First-principles data

| compound | space group | system | theory | result |
|---|---|---|---|---|
| Pb2CaS3 | I4/mmm | - | DFT-HSE06 | V/N 25.6 Å3/atom |
| AgPd2S4 | P2/m | - | DFT-HSE06 | computed Eg (direct) 0.990 eV |
| Rh8Ge | I4/mmm | +1.5% biaxial strain in the (110) plane | CHGNet 0.3.0 (machine-learned potential) | V/N 14.4 Å3/atom |
| C14H20MnN2S10 | P-1 | - | r2SCAN+D3(BJ) | formation enthalpy -0.08 eV per atom |